Computed values

Compound, System, Functional, Remark, Quadrupole coupling C_Q of ⁶⁷Zn [MHz], Field-gradient asymmetry η
amorphous InGaZnO4 of low density (5.53 g/cm³), "Zn atom (bonded to 4 O; 3.01 Å from the defect) at interstitial H (charge -1; as H on metal; nearest metals Zn at 1.7 Å, Zn at 1.9 Å, Zn at 2.1 Å, Ga at 2.7 Å and Zn at 2.7 Å)", r2SCAN, such values missed their lab check; a learned potential made the glass; usually not the lowest form at this charge, 29.8, 0.60